Computed values

When a (10-10) film of VMoSi (about 12 Å thick (on the ordered crystal's own axes)) is calculated with HSE06, the density of states within about 0.2 eV of the Fermi level is 0.495 states/eV per atom. When the point defect Mo$_\text{Nb}$ in FeCr$_{3}$Nb$_{2}$ (R$\bar{3}$m) (sublattice concentration 1/8) is calculated with PBEsol, the substitution energy is 0.4 eV. When Ni$_{3}$Ge (I4/mmm) is calculated with HISS, the density of states within about 0.2 eV of the Fermi level is 0.317 states/eV per atom and the mean Fermi velocity is 7.594 10⁵ m/s. When a Ni$_{4}$Pt$_{2}$Co(11$\bar{2}$0) slab (R3m) (t$_{film}$ = 6.5 Å) is calculated with BEEF-vdW, the net magnetic moment is 0.8 μB per atom. We ran PBEsol on a NbTe$_{4}$(100) slab (P4/mcc) (t$_{film}$ = 19.5 Å) and found that its surface energy is 0.2 J/m². We ran HSE06 on an Ir$_{4}$Mn(110) slab (I4/m) (t$_{film}$ = 4.2 Å) (remark: not the ground state) and found that its work function is 4.9 eV. We ran r2SCAN+rVV10 on Co substituting for Pd in HfPdCu (P4/nmm) (1 in 8) and found that its substitution energy is 1.4 eV. When Hf5TiN6 (P2/m) is calculated with mBEEF, the density of states within about 0.4 eV of the Fermi level is 0.327 states/eV per atom. We ran r2SCAN+SOC on the point defect Zn$_\text{In}$ in InLa$_{4}$Te$_{3}$ (I4/mmm) (sublattice concentration 1/4) and found that its density of states within about 0.4 eV of the Fermi level is 0.506 states/eV per atom. When the point defect Te$_\text{Ge}^{0}$ in AgLaGeTe$_{3}$ (P2$_{1}$/m) (relative to the pure elements, supercell of 24 atoms) is calculated with r2SCAN+SOC (remark: doubtful: it includes the strain energy of another functional's geometry), the formation energy is 1.2 eV. We ran rVV10 on monoclinic Sb2SSeTe (C2/m) (remark: without LO-TO splitting) and found that its highest zone-center phonon frequency is 195 cm⁻¹. We ran LDA on the point defect Zn$_\text{Ga}$ (site 2 of 3) in Ga$_{5}$Ag$_{2}$Mg (Pbam) (sublattice concentration 1/20) (remark: doubtful: it includes the strain energy of another functional's geometry) and found that its substitution energy is 0.0 eV. We ran HSE06 on PtCoSr$_{2}$O$_{6}$ (I4/m) (remark: doubtful) and found that its calculated band gap is 0.4 eV. When Al$_{3}$Cu$_{3}$Pt (R3m) is calculated with PBEsol, the density of states within about 0.4 eV of the Fermi level is 0.343 states/eV per atom. We ran MACE-MPA-0 (machine-learned potential) on SrMg3ZnO5 (Cm) and found that its shear modulus (Hill average) is 53.13 GPa, its Young's modulus (Hill average) is 132.7 GPa, its highest zone-centre vibration of the computed cell is 572.7 cm⁻¹, its Poisson's ratio (Hill average) is 0.248, its longitudinal speed of sound in a polycrystal is 6.031 km/s and its transverse speed of sound in a polycrystal is 3.490 km/s. We ran r²SCAN on a Pt$_{2}$CoFe(100) slab (I4/mmm) (t$_{film}$ = 7.5 Å) and found that its net magnetic moment is 1.5 μB per atom.